Simulation summary

Task: estimate the r2SCAN+rVV10 result for a surface Al atom (bonded to 5 O; 1.4 Å below the adsorbate-free surface's top heavy atom) beside intact adsorbed AlMe on hydroxylated α-Al2O3 (0001) facet with bridge-bonded OH at a surface concentration of 15.3/nm² (coverage = 0.73/nm2) (remark: at best metastable, as a reacted form is lower; a bond of the surface opens).
Answer: minimum Al–O bond length 1.81 Å and maximum Al–O bond length 1.92 Å